Simulation summary

HSE06 run on zinc blende boron arsenide, interstitial tungsten atom (W_i) (remark: a lower state may be missing; this method missed its lab check on levels) finished: ZPL position for electron capture by a center of charge +1 = 1.16 eV, lattice relaxation energy for electron capture by the +1 charge state = 0.13 eV, mean energy of the phonons coupled to electron capture by a center of charge +1 = 37 meV, Huang–Rhys factor (lower bound) for electron capture in the +1 charge state = 3.4, classical electron capture barrier ΔEb (initial charge +1) = 2.14 eV, emission peak energy for radiative electron capture in charge state +1 = 1.03 eV
HSE06 run on cubic scandium oxide, interstitial lithium atom (Li_i) (remark: a lower state may be missing; the carriers may be the host's own; this method missed its lab check on levels) finished: zero-phonon line energy E_ZPL for capture of a hole by the defect with charge 0 = 5.45 eV, relaxation energy for hole capture in charge state 0 = 1.18 eV, average phonon energy ⟨ħω⟩ for hole trapping at a defect of charge 0 = 61 meV, lower bound on the Huang–Rhys factor S for hole capture in charge state 0 = 19.4, classical activation energy for non-radiative capture of a hole by the defect with charge 0 = 3.85 eV, luminescence band maximum for radiative capture of a hole by the defect with charge 0 = 4.27 eV
HSE06 run on germanium, rhodium substitutional (Rh_Ge) (remark: an unsure finite-size correction; this method missed its lab check on levels) finished: ZPL position for electron capture by a center of charge 0 = 0.38 eV
HSE06 run on GeAsSe (space group Pnna), phosphorus replacing selenium (P_Se) (remark: not checked against measurements) finished: ZPL position for electron capture by a center of charge 0 = 1.17 eV, lattice relaxation energy for electron capture by the 0 charge state = 0.20 eV, mean energy of the phonons coupled to electron capture by a center of charge 0 = 26 meV, Huang–Rhys factor (lower bound) for electron capture in the 0 charge state = 7.6, classical electron capture barrier ΔEb (initial charge 0) = 1.19 eV, emission peak energy for radiative electron capture in charge state 0 = 0.97 eV
r2SCAN with HSE06 band edges + a polaron self-interaction correction run on HZO (space group Cmmm), interstitial aluminum atom (Al_i) (remark: a lower state may be missing) finished: zero-phonon line energy E_ZPL for capture of a hole by the defect with charge +2 = 4.45 eV, relaxation energy for hole capture in charge state +2 = 1.01 eV, average phonon energy ⟨ħω⟩ for hole trapping at a defect of charge +2 = 71 meV, lower bound on the Huang–Rhys factor S for hole capture in charge state +2 = 14.2, classical activation energy for non-radiative capture of a hole by the defect with charge +2 = 2.90 eV, luminescence band width at room temperature for capture of a hole by the defect with charge +2 = 0.67 eV
r2SCAN with HSE06 band edges run on GeSi3 (space group P-4m2), lanthanum replacing germanium (La_Ge), an ordered alloy (remark: a charge may not be stable; this method missed its lab check on levels) finished: zero-phonon line energy E_ZPL for capture of a hole by the defect with charge -1 = 0.49 eV
HSE06 run on zinc blende silicon carbide, lanthanum replacing silicon (La_Si) (remark: not checked against measurements) finished: zero-phonon line energy E_ZPL for capture of a hole by the defect with charge -1 = 1.32 eV, relaxation energy for hole capture in charge state -1 = 0.49 eV, average phonon energy ⟨ħω⟩ for hole trapping at a defect of charge -1 = 60 meV, lower bound on the Huang–Rhys factor S for hole capture in charge state -1 = 8.2, classical activation energy for non-radiative capture of a hole by the defect with charge -1 = 0.35 eV, luminescence band maximum for radiative capture of a hole by the defect with charge -1 = 0.82 eV
r2SCAN with HSE06 band edges run on c-boron phosphide, interstitial chromium atom (Cr_i) (remark: a lower state may be missing) finished: ZPL position for electron capture by a center of charge +1 = 1.21 eV, lattice relaxation energy for electron capture by the +1 charge state = 0.09 eV, mean energy of the phonons coupled to electron capture by a center of charge +1 = 59 meV, Huang–Rhys factor (lower bound) for electron capture in the +1 charge state = 1.5, classical electron capture barrier ΔEb (initial charge +1) = 3.46 eV, PL FWHM (300 K, electron capture, initial charge +1) = 0.19 eV
DD-RSH-CAM run on ceria (CeO2), interstitial carbon atom (C_i) (remark: a lower state may be missing; this method missed its lab check on levels) finished: zero-phonon line energy E_ZPL for capture of a hole by the defect with charge +3 = 3.12 eV, relaxation energy for hole capture in charge state +3 = 1.26 eV, average phonon energy ⟨ħω⟩ for hole trapping at a defect of charge +3 = 69 meV, lower bound on the Huang–Rhys factor S for hole capture in charge state +3 = 18.1, classical activation energy for non-radiative capture of a hole by the defect with charge +3 = 0.68 eV, luminescence band maximum for radiative capture of a hole by the defect with charge +3 = 1.86 eV
HSE06 run on 2H-tungsten disulfide, silicon replacing sulfur (Si_S) (remark: may be too deep) finished: zero-phonon line energy E_ZPL for capture of a hole by the defect with charge -2 = 1.25 eV, relaxation energy for hole capture in charge state -2 = 0.15 eV, average phonon energy ⟨ħω⟩ for hole trapping at a defect of charge -2 = 40 meV, lower bound on the Huang–Rhys factor S for hole capture in charge state -2 = 3.9, classical activation energy for non-radiative capture of a hole by the defect with charge -2 = 1.98 eV, luminescence band maximum for radiative capture of a hole by the defect with charge -2 = 1.10 eV
r2SCAN with HSE06 band edges run on cubic aluminum phosphide, interstitial ruthenium atom (Ru_i) (remark: a lower state may be missing) finished: ZPL position for electron capture by a center of charge +2 = 1.35 eV, lattice relaxation energy for electron capture by the +2 charge state = 0.23 eV, mean energy of the phonons coupled to electron capture by a center of charge +2 = 42 meV, Huang–Rhys factor (lower bound) for electron capture in the +2 charge state = 5.4, classical electron capture barrier ΔEb (initial charge +2) = 1.39 eV, PL FWHM (300 K, electron capture, initial charge +2) = 0.28 eV
HSE06 run on cubic dysprosia, substitutional B on the Dy site, 8a site, CN = 6 (O), d_avg = 2.28 Å finished: ZPL position for electron capture by a center of charge +1 = 4.51 eV, lattice relaxation energy for electron capture by the +1 charge state = 1.23 eV, mean energy of the phonons coupled to electron capture by a center of charge +1 = 44 meV, Huang–Rhys factor (lower bound) for electron capture in the +1 charge state = 27.8, classical electron capture barrier ΔEb (initial charge +1) = 2.18 eV, emission peak energy for radiative electron capture in charge state +1 = 3.28 eV